First-principles data

When triclinic Ti8Ru5Ir in P1 is calculated with PBEsol (remark: doubtful: the average over energy may be far from the value at the Fermi level itself, and can even change the other way), the density of states within about 0.4 eV of the Fermi level is 0.654 states/eV per atom.

We ran PBEsol on a substitutional Ir impurity at the Co site (site 2 of 4) in monoclinic Co4Si5 in P2_1/m (1 of 16 replaced) and found that its density of states within about 0.4 eV of the Fermi level is 0.387 states/eV per atom.

When monoclinic Sn2Si6C5Ge3 in Pm is calculated with LDA, the density of states within about 0.4 eV of the Fermi level is 0.163 states/eV per atom.

When Ti2CoIr3 in Pmn21 is calculated with v2-sregTM, the density of states within about 0.4 eV of the Fermi level is 0.741 states/eV per atom.

We ran r2SCAN on neutral Mg on the Rh site in tetragonal MgRh2Ga4 in P4_2/mnm (28 atoms per supercell) and found that its density of states within about 0.4 eV of the Fermi level is 0.330 states/eV per atom.

When neutral vanadium on the W site (next to 4 S and 2 Se) in monoclinic W3VS7Se in Pm (24 atoms per supercell) is calculated with LDA, the density of states within about 0.4 eV of the Fermi level is 0.440 states/eV per atom.

When hexagonal Pt2Si3 in P6_3/mmc is calculated with AM05, the density of states within about 0.4 eV of the Fermi level is 0.294 states/eV per atom.

When neutral Al on the Ni site in hexagonal ScNi2Al3 in P6_3/mmc (48 atoms per supercell) is calculated with MVS, the density of states within about 0.4 eV of the Fermi level is 0.380 states/eV per atom.